Calculated properties

1. clean β-Ga2O3(010) surface, C atom (in C6H18HfN3; bonded to 3 H and N; 2.4 Å above the adsorbate-free surface's top heavy atom) of the adsorbed product of the step Hf(NMe2)4 → Hf(NMe2)3* + NMe2*, at a coverage of 0.73/nm²: PBEsol ΔSCF on r2SCAN+rVV10 geometries (remark: not checked against measurements; the surface is metastable, as it has a lower form; the product may have lower forms) core-level C 1s binding-energy shift (relative to C bonded to 3 H and N in gaseous Hf(NMe2)4, a mean over 8 such atoms) 0.27 eV
2. β-Si3N4(0001) termination carrying 6.0 NH2 + 6.0 NH per nm², C atom (in C6H18N3Zr; bonded to 3 H and N; one of 6 alike) of the adsorbed product of the step N-H* + Zr(NMe2)4 → N-Zr(NMe2)3* + HNMe2, at a coverage of 0.67/nm²: PBEsol ΔSCF on r2SCAN+rVV10 geometries (remark: not checked against measurements; the product may have lower forms) core-level C 1s binding-energy shift (relative to C bonded to 3 H and N in gaseous Zr(NMe2)4, a mean over 8 such atoms) -1.70 eV
3. OH-terminated m-HfO2(001) (7.6 bridging OH nm⁻²), C atom (in C4H12HfN2; bonded to 3 H and N; one of 4 alike) of the adsorbed product of the step O-H* + O-Hf(NMe2)3* → (O)2Hf(NMe2)2* + HNMe2 (earlier: Hf(NMe2)4 binds at O-H and loses NMe2 as HNMe2), at a coverage of 0.95/nm²: HSE06 ΔSCF on r2SCAN+rVV10 geometries (remark: not checked against measurements; the product may have lower forms) core-level C 1s binding-energy shift (relative to C bonded to 3 H and N in gaseous Hf(NMe2)4, a mean over 8 such atoms) -0.34 eV
4. dried non-crystalline SiO2 with strained, surface-exposed Si and free OH at an areal density of 1.4 nm⁻², C atom (in C3H7O; bonded to 3 H and C; one of 2 alike) of reacted iPrOH (split into C3H7O (on Si) and H (on O)), at a coverage of 0.69/nm²: r2SCAN ΔSCF on r2SCAN+rVV10 geometries (remark: not checked against measurements; one small patch, and a learned potential made the glass; the surface is metastable, as it has a lower form; other products may be lower) core-level C 1s binding-energy shift (relative to C bonded to 3 H and C in gaseous iPrOH, a mean over 2 such atoms) -0.26 eV, initial-state part of the C 1s shift (relative to C bonded to 3 H and C in gaseous iPrOH, a mean over 2 such atoms) 0.54 eV, final-state (screening) part of the C 1s shift (relative to C bonded to 3 H and C in gaseous iPrOH, a mean over 2 such atoms) -0.80 eV
5. adsorbate-free Ta(110), C atom (bonded to H, 2 C and Hf, and to 3 Ta of the surface) of intact adsorbed HfCp(NMe2)3, at a coverage of 0.81/nm²: r2SCAN ΔSCF on r2SCAN+rVV10 geometries (remark: not checked against measurements; partly dissociated, with a bond stretched by over 18%) core-level C 1s binding-energy shift (relative to C bonded to H, 2 C and Hf in gaseous HfCp(NMe2)3, after adding the adsorbate-free surface's work function) 0.15 eV, initial-state part of the C 1s shift (relative to C bonded to H, 2 C and Hf in gaseous HfCp(NMe2)3, after adding the adsorbate-free surface's work function) 2.75 eV, final-state (screening) part of the C 1s shift (relative to C bonded to H, 2 C and Hf in gaseous HfCp(NMe2)3, after adding the adsorbate-free surface's work function) -2.60 eV
6. AlN(10-10) with one NH2 on each surface Al atom and one H on each surface N atom, C atom (in C4H13N2Si; bonded to 3 H and N; one of 4 alike) of the adsorbed product of the step N-H* + SiH(NMe2)3 → N-SiH(NMe2)2* + HNMe2, at a coverage of 1.08/nm²: PBEsol ΔSCF on r2SCAN+rVV10 geometries (remark: not checked against measurements; the product may have lower forms) core-level C 1s binding-energy shift (relative to C bonded to 3 H and N in gaseous SiH(NMe2)3) -1.05 eV
7. (0001) surface of ruthenium with every fcc hollow occupied by one hydrogen atom, C atom (in C8H23N2Si; bonded to 3 H and C; 3.9 Å above the adsorbate-free surface's top heavy atom; one of 2 alike) of reacted SiH2(NEt2)2 (turned into C8H23N2Si (with H from the slab, on Ru)), at a coverage of 0.63/nm²: r2SCAN ΔSCF on r2SCAN+rVV10 geometries (remark: not checked against measurements; other products may be lower; the hole is probably overscreened in this small cell) core-level C 1s binding-energy shift (relative to C bonded to 3 H and C in gaseous SiH2(NEt2)2, after adding the adsorbate-free surface's work function) -0.30 eV, final-state (screening) part of the C 1s shift (relative to C bonded to 3 H and C in gaseous SiH2(NEt2)2, after adding the adsorbate-free surface's work function) -1.52 eV
8. amorphous Al2O3 with 7.2 OH groups/nm², C atom (bonded to 3 H and Hf) of intact adsorbed Hf(MeCp)2Me(OMe), at a coverage of 0.45/nm²: PBEsol ΔSCF on r2SCAN+rVV10 geometries (remark: not checked against measurements; one small patch, and a learned potential made the glass; the surface is metastable, as it has a lower form; a bond of the surface opens) core-level C 1s binding-energy shift (relative to C bonded to 3 H and Hf in gaseous Hf(MeCp)2Me(OMe)) -0.50 eV
9. hydroxylated anatase TiO2(001), with 4.7 terminal OH per nm², C atom (in C9H21O6Ti; bonded to 3 H and C; one of 6 alike) of the adsorbed product of the step O-Ti(OiPr)3* + O3 → O-Ti(OiPr)2(OCMe2-OOOH)* (earlier: Ti(OiPr)4 binds at O-H and loses OiPr as iPrOH), coverage 0.78 per nm²: r2SCAN ΔSCF on r2SCAN+rVV10 geometries (remark: not checked against measurements; the real surface's full reconstruction is left out; the product may have lower forms) core-level C 1s binding-energy shift (relative to C bonded to 3 H and C in gaseous Ti(OiPr)4) -0.21 eV, initial-state part of the C 1s shift (relative to C bonded to 3 H and C in gaseous Ti(OiPr)4) 0.58 eV
10. adsorbate-free Pt(111), C atom (in C6H18N3Si; bonded to 3 H and N; C-N 1.45 Å) of reacted SiH(NMe2)3 (split into C6H18N3Si (on Pt) and H (on Pt)), at a coverage of 0.94/nm²: PBEsol ΔSCF on r2SCAN+rVV10 geometries (remark: not checked against measurements; other products may be lower; the hole is probably overscreened in this small cell) core-level C 1s binding-energy shift (relative to C bonded to 3 H and N in gaseous SiH(NMe2)3, after adding the adsorbate-free surface's work function) 0.03 eV
11. SiO2 on the polar faces of 4H-SiC, C atom (bonded to 1 N at 1.57 Å and 3 Si at 1.90 to 1.94 Å; bonded to the added N; 1.4 Å into the 4H-SiC from the interface at the Si face (0001) of 4H-SiC) at a Si dangling bond (backed by three C) with N in place of the Si (charge 0; 1.1 Å into the 4H-SiC from the interface at the Si face (0001) of 4H-SiC) in a stack: r2SCAN ΔSCF on HSE06 geometries (remark: atoms' shifts narrowly missed their lab check; one small model of the interface) core-level C 1s binding-energy shift (relative to the same atom without the defect) 1.32 eV
12. adsorbate-free Ir(111), C atom (in C11H10Co2O5; bonded to O and Co, and to Ir of the surface; one of 2 alike) of the adsorbed product of the step CCTBA → CO* + C11H10Co2O5* (CCTBA dissociates at its Co-C bond), at a coverage of 0.98/nm²: PBEsol ΔSCF on r2SCAN+rVV10 geometries (remark: not checked against measurements; the product may have lower forms) core-level C 1s binding-energy shift (relative to C bonded to O and Co in gaseous CCTBA, a mean over 6 such atoms, after adding the adsorbate-free surface's work function) -1.89 eV